When tetragonal MgPdAu6 in I4/mmm, No. 139 is calculated with PBEsol, the lowest optical phonon frequency at Γ (imaginary shown as negative) is 54.53 cm^-1.

When Cd4HgS2Se3 in R3m is calculated with PBEsol, the lowest optical phonon frequency at Γ (imaginary shown as negative) is 19.98 cm^-1.

We ran PET-OMAD-S (machine-learned potential) on YSc2In2N5 in I4/mmm and found that its lowest optical phonon frequency at Γ (imaginary shown as negative) is 90.71 cm^-1.

We ran PBEsol on tetragonal YIr4Ge6 in I-42m, No. 121 and found that its lowest optical phonon frequency at Γ (imaginary shown as negative) is 78.18 cm^-1.

When tetragonal Fe7Co in I4/mmm, No. 139 is calculated with PBEsol, the lowest optical phonon frequency at Γ (imaginary shown as negative) is 210.0 cm^-1.

When tetragonal VMnGa in I4mm, No. 107 is calculated with MACE-MPA-0 (machine-learned potential), the lowest optical phonon frequency at Γ (imaginary shown as negative) is 133.0 cm^-1.

We ran MACE-MPA-0 (machine-learned potential) on tetragonal MgPdGa in I4mm, No. 107 and found that its lowest optical phonon frequency at Γ (imaginary shown as negative) is 130.4 cm^-1.

We ran PBEsol on tetragonal MoCr4 in I4/m, No. 87 and found that its lowest optical phonon frequency at Γ (imaginary shown as negative) is 192.6 cm^-1.